DFT results

compound	symmetry	case	method	result	observed
orthorhombic AlH₄K	#62	-	HSE06 hybrid DFT	calculated least direct gap 6.22 eV	-
orthorhombic Fe₂Hf₃Si₃	#63	-	DFT (PBEsol)	calculated band gap 0.0 eV	-
CrB-type BW	-	-	r2SCAN meta-GGA	shear modulus 209 GPa; Young's modulus 525 GPa	Young's modulus = 608 GPa (β, orthorhombic Bf CrB-type)
tetragonal CrCuO₃SSr₂	#129	-	r2SCAN meta-GGA	density 5.27 g/cm³; energy above competing phases 25 meV/atom; cohesive energy 5.10 eV/atom	-
trigonal GeInSe₃	#162	-	HSE06 hybrid DFT	calculated least direct gap 1.84 eV; calculated band gap with spin-orbit coupling 1.38 eV	-
tetragonal IrZr₄	#87	(310) face	r2SCAN+rVV10	surface energy 1.9 J/m²	-
Mg4MnTe5	I-4	-	r2SCAN+rVV10	formation energy -0.9 eV per atom	-
monoclinic Al₂Cu₂SeTe₃	#5	-	HSE06+D3	calculated least direct gap 2.14 eV; calculated band gap with spin-orbit coupling 1.98 eV; density 5.37 g/cm³; energy above competing phases 13 meV/atom	-
triclinic Ca₄N₄Zr	#2	-	diffusion Monte Carlo on cohesion (with LDA's fixed nodes, against r2SCAN)	correction by diffusion Monte Carlo to the cohesive energy -0.13 eV per atom	-
LiBaSb	P63/mmc	-	HSE06 hybrid DFT	calculated band gap 1.3 eV	-
ZrNb2C2	R3m	-	r2SCAN meta-GGA	volume 14 Å³ per atom	-
monoclinic Bi₃Fe₄GdO₁₂	#6	(010) face	r2SCAN+U	surface energy 0.8 J/m²	-
triclinic C₄F₆O₄Ru	#2	-	r2SCAN+rVV10	bulk modulus 15 GPa	-
hexagonal CuSe	-	-	r2SCAN meta-GGA	mean voltage with Li down to 0.05 V 1.58 V; capacity for Li down to 0.05 V 470 mAh/g; change of volume with Li down to 0.05 V 86 %	-
orthorhombic GeSe₂	#72	-	evGW0	calculated band gap 2.2 eV	GeSe2 (amorphous): optical gap = 2.24 eV (298 K, approximate)
Sc3AlC2	P63/mmc	-	r2SCAN meta-GGA	calculated band gap 0.0 eV	-